DFT results

collision-limit rate theory on ωB97M-V//ωB97X-D3(BJ) run on the gas-phase ligand exchange ScHCl2 + SiH4 → ScH2Cl + SiH3Cl (remark: not checked against measurements; no saddle was found, and the real rate may be far lower) finished: decadic logarithm of an upper limit on the probability that a collision results in reaction at 100 °C in the high-pressure limit = -18.5, decadic logarithm of an upper limit on the probability that a collision results in reaction at 200 °C in the high-pressure limit = -14.4, decadic logarithm of an upper limit on the probability that a collision results in reaction at 300 °C in the high-pressure limit = -11.8, decadic logarithm of an upper limit on the probability that a collision results in reaction at 400 °C in the high-pressure limit = -9.9
collision-limit rate theory on ωB97M-V//ωB97X-D3(BJ) run on bimolecular gas-phase exchange Ti(CH3)Cl3 + AlH(CH3)2 → TiH(CH3)Cl2 + Al(CH3)2Cl (remark: not checked against measurements; no saddle was found, and the real rate may be far lower) finished: decadic logarithm of an upper limit on the probability that a collision results in reaction at 100 °C in the high-pressure limit = -0.7, decadic logarithm of an upper limit on the probability that a collision results in reaction at 200 °C in the high-pressure limit = -0.5, decadic logarithm of an upper limit on the probability that a collision results in reaction at 300 °C in the high-pressure limit = -0.4, decadic logarithm of an upper limit on the probability that a collision results in reaction at 400 °C in the high-pressure limit = -0.3